Calculated properties

When tetragonal LuBi₂O₄Cl in No. 123 is calculated with r2SCAN+U, the B_0 is 80 GPa.

When monoclinic Ga₂Ti₂O₇ in No. 14 is calculated with r2SCAN, the B_0 is 87 GPa.